AgCd2GaO4 (P2/m, no. 10) by DFT-PBEsol -> mean distance from the Ga site to its 2 nearest neighbours 1.967 Å
GaB12C2 (R-3m) by DFT-PBEsol (remark: doubtful) -> mean distance from the Ga site to its 2 nearest neighbours 1.862 Å